DFT results

At the r2SCAN level, Al5 Mn1 Sc1 (P4/mmm, tetragonal) shows a spectral width of the indefinite-permittivity range of 0.00 eV and an average imaginary part of the interband relative permittivity (800–2500 nm) of 41.